Simulation summary

r²SCAN+D4 gives LiSc(CN2)2 (C2/m) a magnetic moment of 0.00 μB per atom. r2SCAN predicts that trigonal HgK3CsS2 (P3m1) has a magnetic moment of 0.00 μB per atom. r2SCAN predicts that cubic Al2FeLi (Fm-3m) has a magnetic moment of 0.00 μB per atom. r2SCAN predicts that L12 AuPd3 (remark: the magnetic order is undecided) has a magnetic moment of 0.19 μB per atom. r2SCAN gives rhombohedral CaNaSbTe3 (R3c) a magnetic moment of 0.00 μB per atom. r²SCAN+rVV10 predicts that cubic PbCa3Se (Pm-3m) has a magnetic moment of 0.00 μB per atom. r²SCAN+D4 predicts that rhombohedral TiLiN3 (R-3m) has a magnetic moment of 0.00 μB per atom. r2SCAN gives rhombohedral LuSBr (R-3m) a magnetic moment of 0.00 μB per atom. r²SCAN+rVV10 gives orthorhombic AuCsS (Cmcm) a magnetic moment of 0.00 μB per atom. HSE06+D3 predicts that tetragonal LiNaS (P4/nmm) has a magnetic moment of 0.00 μB per atom. r2SCAN predicts that orthorhombic Na4K2Te5 (Immm) has a magnetic moment of 0.00 μB per atom. r²SCAN+rVV10 predicts that LiW3Se9 (P1) has a magnetic moment of 0.00 μB per atom. r²SCAN+rVV10 gives KSbSe2 (Cc) a magnetic moment of 0.00 μB per atom. PBEsol predicts that rhombohedral Li7Si2 (R-3m) has a magnetic moment of 0.00 μB per atom. PBEsol predicts that ZrTi3As2 (I4/mmm) has a magnetic moment of 0.00 μB per atom. rev-vdW-DF2 predicts that trigonal Ga3InSeS3 (P3m1) has a magnetic moment of 0.00 μB per atom. r²SCAN+rVV10 gives tetragonal Ta7O15 (I-4m2) a magnetic moment of 0.00 μB per atom. r2SCAN gives orthorhombic HfGaBaN3 (Cmcm) a magnetic moment of 0.00 μB per atom. HSE06 predicts that orthorhombic CdSrBaSb2 (Cmc2_1) has a magnetic moment of 0.00 μB per atom. r²SCAN+rVV10 gives tetragonal Cu6CsP2 (P4/mmm) a magnetic moment of 0.00 μB per atom. r2SCAN predicts that CsRbCoH5 (Amm2) has a magnetic moment of 0.00 μB per atom. r2SCAN gives wurtz-stannite CZSiS a magnetic moment of 0.00 μB per atom. r2SCAN gives MgRhH2 (P4/mmm) a magnetic moment of 0.00 μB per atom. PBEsol gives monoclinic HgCsSiTe3 (C2/m) a magnetic moment of 0.00 μB per atom. r2SCAN predicts that hexagonal In3Sc2Y3 (P6_3/mcm) has a magnetic moment of 0.11 μB per atom. r2SCAN predicts that orthorhombic TiLiRbO3 (Cmcm) has a magnetic moment of 0.00 μB per atom. r2SCAN gives BaCrS3 (P63/mmc) (remark: the magnetic order is undecided) a magnetic moment of 0.00 μB per atom. r2SCAN predicts that Ra3Hg (P63/mmc) has a magnetic moment of 0.00 μB per atom. r²SCAN+rVV10 predicts that orthorhombic TlKCl (Cmcm) has a magnetic moment of 0.00 μB per atom. r2SCAN gives tetragonal CuZrSi2 (P4/nmm) a magnetic moment of 0.00 μB per atom. PBEsol gives hexagonal sodium tin trifluoride (P6_3mc) a magnetic moment of 0.00 μB per atom. r2SCAN gives rock-salt AgCl (Fm-3m) a magnetic moment of 0.00 μB per atom.